cubic gallium(III) antimonide in F$\bar{4}$3m, No. 216, in biaxial tension in (110), equal strains in the plane, free along its normal by r²SCAN → lowest phonon frequency (over a small supercell's wavevectors without the translations, negative if imaginary, at 14% biaxial strain) 1.10 THz